Q: What does r2SCAN give for La3Zn in Cmcm?
A: The magnetic moment per atom is 0.00 μ_B/atom.

Q: What does r2SCAN+rVV10 give for Pb2PdMo2Se4 in P-3m1?
A: The magnetic moment per atom is 0.00 μ_B/atom.

Task: estimate the optB86b-vdW result for orthorhombic BaPdTe2 in Cmcm.
Answer: magnetic moment per atom 0.00 μ_B/atom

Q: What does r2SCAN give for hexagonal Hf2InB2 in P-6m2?
A: The magnetic moment per atom is 0.00 μ_B/atom.